Simulation summary

monoclinic K<sub>3</sub>GaSe<sub>3</sub> (#14) was studied in r²SCAN+rVV10, where its elongation of the equilibrium crystal shape equals 1.055, its flatness of the minimum-surface-energy crystal shape equals 1.19, its relative area of the most exposed facet family in the Wulff construction equals 31 %, its weighted surface energy of the Wulff shape equals 0.32 J m-2, its energy of formation for a particle 5 nanometres in size equals -1.184 eV atom⁻¹ and its ECS sphericity equals 0.88.
Within DFT (r2SCAN), triclinic CuAuF<sub>5</sub> (#2) (remark: with most of the surface rearranged) is found to have an elongation of the equilibrium crystal shape of 1.46, a flatness of the minimum-surface-energy crystal shape of 1.91, a relative area of the most exposed facet family in the Wulff construction of 37 %, a weighted surface energy of the Wulff shape of 0.283 J m-2, an energy of formation for a particle 5 nanometres in size of -1.434 eV atom⁻¹ and an ECS sphericity of 0.79.
Within DFT (r2SCAN), chalcopyrite CuAlSe<sub>2</sub> (#122) is found to have an elongation of the equilibrium crystal shape of 1.28, a flatness of the minimum-surface-energy crystal shape of 1, a relative area of the most exposed facet family in the Wulff construction of 46 %, a weighted surface energy of the Wulff shape of 0.49 J m-2, an energy of formation for a particle 5 nanometres in size of -0.667 eV atom⁻¹ and an ECS sphericity of 0.92.
Ca2Au2Hg (P4/mbm) was studied in r²SCAN+rVV10, where its elongation of the equilibrium crystal shape equals 1, its flatness of the minimum-surface-energy crystal shape equals 1.05, its relative area of the most exposed facet family in the Wulff construction equals 40 %, its weighted surface energy of the Wulff shape equals 0.84 J m-2, its energy of formation for a particle 5 nanometres in size equals -0.564 eV atom⁻¹ and its ECS sphericity equals 0.95.
Ta2VO6 (P42/mnm) was studied in DFT (r2SCAN), where its elongation of the equilibrium crystal shape equals 1.29, its flatness of the minimum-surface-energy crystal shape equals 1, its relative area of the most exposed facet family in the Wulff construction equals 48 %, its weighted surface energy of the Wulff shape equals 1.358 J m-2, its energy of formation for a particle 5 nanometres in size equals -2.845 eV atom⁻¹ and its ECS sphericity equals 0.92.
Within DFT (r2SCAN), HfTiC2 (R-3m) is found to have an elongation of the equilibrium crystal shape of 1, a flatness of the minimum-surface-energy crystal shape of 1.005, a relative area of the most exposed facet family in the Wulff construction of 100 %, a weighted surface energy of the Wulff shape of 1.77 J m-2, an energy of formation for a particle 5 nanometres in size of -0.800 eV atom⁻¹ and an ECS sphericity of 0.81.
Within DFT (r2SCAN), monoclinic Nb<sub>3</sub>Rh<sub>7</sub> (#12) is found to have an elongation of the equilibrium crystal shape of 1.02, a flatness of the minimum-surface-energy crystal shape of 1.04, a relative area of the most exposed facet family in the Wulff construction of 24 %, a weighted surface energy of the Wulff shape of 2.507 J m-2, an energy of formation for a particle 5 nanometres in size of -0.249 eV atom⁻¹ and an ECS sphericity of 0.95.
anti-Ruddlesden-Popper Ba<sub>4</sub>Bi<sub>2</sub>O was studied in r²SCAN+rVV10, where its elongation of the equilibrium crystal shape equals 1, its flatness of the minimum-surface-energy crystal shape equals 1.36, its relative area of the most exposed facet family in the Wulff construction equals 34 %, its weighted surface energy of the Wulff shape equals 0.541 J m-2, its energy of formation for a particle 5 nanometres in size equals -1.561 eV atom⁻¹ and its ECS sphericity equals 0.91.
Within r²SCAN+rVV10, monoclinic Sc<sub>3</sub>Te<sub>2</sub>S (#12) is found to have an elongation of the equilibrium crystal shape of 1.04, a flatness of the minimum-surface-energy crystal shape of 1.07, a relative area of the most exposed facet family in the Wulff construction of 56 %, a weighted surface energy of the Wulff shape of 0.67 J m-2, an energy of formation for a particle 5 nanometres in size of -1.441 eV atom⁻¹ and an ECS sphericity of 0.84.
Within r²SCAN+rVV10, tetragonal Ga<sub>2</sub>GeSe (#122) is found to have an elongation of the equilibrium crystal shape of 1.09, a flatness of the minimum-surface-energy crystal shape of 1, a relative area of the most exposed facet family in the Wulff construction of 35 %, a weighted surface energy of the Wulff shape of 0.81 J m-2, an energy of formation for a particle 5 nanometres in size of -0.189 eV atom⁻¹ and an ECS sphericity of 0.96.
monoclinic CoSbSe (#10) was studied in r²SCAN+rVV10 (remark: with most of the surface rearranged), where its elongation of the equilibrium crystal shape equals 1.04, its flatness of the minimum-surface-energy crystal shape equals 1.248, its relative area of the most exposed facet family in the Wulff construction equals 27 %, its weighted surface energy of the Wulff shape equals 0.89 J m-2, its energy of formation for a particle 5 nanometres in size equals -0.067 eV atom⁻¹ and its ECS sphericity equals 0.91.
tetragonal Mg<sub>8</sub>Pd (#139) was studied in r²SCAN+rVV10, where its elongation of the equilibrium crystal shape equals 1.22, its flatness of the minimum-surface-energy crystal shape equals 1, its relative area of the most exposed facet family in the Wulff construction equals 48 %, its weighted surface energy of the Wulff shape equals 0.81 J m-2, its energy of formation for a particle 5 nanometres in size equals -0.004 eV atom⁻¹ and its ECS sphericity equals 0.94.